PET-MAD-S 1.6 (machine-learned potential) run on HgNa2K2As2 (space group #166) finished: ΔHf = -0.52 eV atom⁻¹
hybrid DFT (HSE06) run on Ga3InSr2O8 (space group #166) finished: ΔHf = -2.05 eV atom⁻¹
DFT (PBEsol) run on SrScCuSSe2 (space group Cmcm) finished: ΔHf = -1.57 eV atom⁻¹
TM run on InAlGa2Se6 (space group #8) (remark: doubtful: it includes the strain energy of another functional's geometry) finished: ΔHf = -0.64 eV atom⁻¹
r2SCAN+SOC run on LaBrI2 (space group P21/m) (remark: doubtful: it includes the strain energy of another functional's geometry) finished: ΔHf = -2.10 eV atom⁻¹
DFT (r2SCAN) run on MoNi2Si3 (space group R3m) finished: ΔHf = -0.23 eV atom⁻¹
hybrid DFT (HSE06) run on Al4Ni3Rh (space group #123) (remark: doubtful: it includes the strain energy of another functional's geometry) finished: ΔHf = -0.87 eV atom⁻¹
DFT (r2SCAN) run on TiSb (space group P213) finished: ΔHf = -0.54 eV atom⁻¹; vs observed: TiSb (P63/mmc): formation enthalpy -140.6 kJ/mol (combustion calorimetry)
PET-OMAD-S (machine-learned potential) run on Si4SeS3 (space group #1) (remark: doubtful: it includes the strain energy of another functional's geometry) finished: ΔHf = -0.42 eV atom⁻¹
DFT (r2SCAN) run on In4ZrHf3N8 (space group #107) finished: ΔHf = -0.84 eV atom⁻¹
vdW-DF2 run on CoRuPt2Ni6Al6 (space group Imm2) (remark: doubtful: it includes the strain energy of another functional's geometry) finished: ΔHf = -0.45 eV atom⁻¹
hybrid DFT (HSE06) run on Ru3Nb (space group #194) (remark: doubtful: it includes the strain energy of another functional's geometry) finished: ΔHf = -0.19 eV atom⁻¹
SevenNet-0 (machine-learned potential) run on V2TiZrN4 (space group #166) finished: ΔHf = -1.33 eV atom⁻¹
r2SCAN+rVV10 run on Pb2SnFeO6 (space group #146) finished: ΔHf = -1.48 eV atom⁻¹
HSE06+D3(BJ) run on CoMn2O6 (space group #162), atomically thin sheet, layer count 1 (remark: doubtful: it includes the strain energy of another functional's geometry) finished: ΔHf = -1.31 eV atom⁻¹
rev-vdW-DF2 run on CuRh5 (space group #123) (remark: doubtful: it includes the strain energy of another functional's geometry) finished: ΔHf = 0.04 eV atom⁻¹
RPA@r2SCAN run on Li4SO3H4 (space group #6) finished: ΔHf = -1.45 eV atom⁻¹
hybrid DFT (HSE06) run on CuCa2Ge2 (space group #12) (remark: doubtful: it includes the strain energy of another functional's geometry) finished: ΔHf = -0.54 eV atom⁻¹
vdW-DF-C09 run on Nb2TaSr4LiO12 (space group #139) (remark: doubtful: it includes the strain energy of another functional's geometry) finished: ΔHf = -3.22 eV atom⁻¹
LDA+SOC run on MoUC2 (space group #62) (remark: doubtful: it includes the strain energy of another functional's geometry) finished: ΔHf = -0.35 eV atom⁻¹
r2SCAN+rVV10 run on PtHfSe3Te (space group #12) (remark: doubtful: it includes the strain energy of another functional's geometry) finished: ΔHf = -0.84 eV atom⁻¹
DFT (PBEsol) run on IrTiGe (space group #62) finished: ΔHf = -0.76 eV atom⁻¹
r2SCAN-L run on Ru3NbTa (space group #63) (remark: doubtful: it includes the strain energy of another functional's geometry) finished: ΔHf = -0.21 eV atom⁻¹
revTPSS run on Pt4WMoSi6 (space group #6) (remark: doubtful: it includes the strain energy of another functional's geometry) finished: ΔHf = -0.64 eV atom⁻¹